First-principles data

crystal  symmetry  system  theory  frequency at 50% cumulative lattice thermal conductivity [cm-1]  frequency at 90% cumulative lattice thermal conductivity [cm-1]
orthorhombic barium silicide  -  at 600 K  r²SCAN  31  69
monoclinic CrPSe3S  C2/m  at 600 K  r2SCAN+rVV10  38  89
γ-aluminum trihydride  -  at 300 K  r²SCAN  97  216
Mg6PdO8  Fm-3m  at 600 K  r²SCAN  108  369
rhombohedral zinc tin diarsenide  R3m  at 600 K  r2SCAN+rVV10  41  82
triclinic LiBeBO3  P-1  at 300 K  r²SCAN  104  280
zeta-Fe2N-type vanadium hemicarbide  -  at 300 K  r²SCAN  150  251
monoclinic Cs2UO2Se2  C2/m  at 600 K  r2SCAN+rVV10  33  155
CuInSeS  I212121  at 300 K  r²SCAN  30  57
Nd2AlO3N  I4mm  at 300 K  r²SCAN  76  415
4H-Ge  P63/mmc  at 600 K  r²SCAN  60  146
orthorhombic Mg3Nb2O8  Cmce  at 600 K  r²SCAN  75  220
CrSn(PO4)2  P21/m  at 600 K  r2SCAN+U  53  165
YbAl3(BO3)4  R32  at 600 K  r²SCAN  152  405
trigonal CaAs2O6  P-31m  at 300 K  r²SCAN  110  291
hexagonal CaAl9ZrO15(BO3)  P6_3/m  at 300 K  r²SCAN  105  336
K2NiF4-type dibarium stannate  -  at 600 K  r²SCAN  55  291
Ca4Sn3GeN8  R-3m  at 300 K  r²SCAN  78  287
orthorhombic Mg2ZnO3  Cmc2_1  at 600 K  r²SCAN  84  245
triclinic La2CrO2Se2  P-1  at 600 K  r²SCAN  55  356
Cr3O4  I41/amd  at 300 K  r2SCAN+U  62  222
monoclinic BaCoTeO6  C2  at 600 K  r2SCAN+U  62  191
cubic Ag3TaSe4  P-43m  at 300 K  r2SCAN+rVV10  18  45
trigonal Sr3Al2WO9  P-3m1  at 300 K  r²SCAN  91  335